Calculated properties

[DFT-r2SCAN] trigonal Cs3AcAs2O8 (P-3m1, #164): field gradient Vzz (Ac) = 6.08 ×10²¹ V/m², field gradient's asymmetry (Ac) = 0.00, field gradient Vzz (As) = -5.83 ×10²¹ V/m², field gradient's asymmetry (As) = 0.00, quadrupole coupling size (As) = 43.9 MHz, highest NQR line (As) = 21.9 MHz
[DFT-HSE06] tetragonal InCsGe (P4/nmm, #129): calculated band gap = 0.0 eV
[DFT-r2SCAN] Rh2CrAl (P4/mmm): states at the Fermi level = 0.51 per eV per atom
[DFT-r2SCAN] triclinic Sn8Pd2Ni (P-1, #2): states at the Fermi level = 0.48 per eV per atom
[DFT-HSE06] Rb2ZrBr8 (C2/m): calculated band gap = 2.9 eV
[DFT-r2SCAN] monoclinic Sn2AuPtLa (P21/m, #11): reflectance (450 nm) = 46 %, reflectance (550 nm) = 50 %, reflectance (633 nm) = 49 %, reflectance (650 nm) = 50 %
[r²SCAN+rVV10] rhombohedral La2GeI2 (R-3m, #166): mean Bader charge (La) = 1.64 e, mean Bader charge (Ge) = -1.91 e, mean Bader charge (I) = -0.69 e
[DFT-r2SCAN] monoclinic Au5Ca4Ge2 (P2/m, #10): width of hyperbolic range = 0.34 eV, mean interband ε2 from 800 to 2500 nm = 29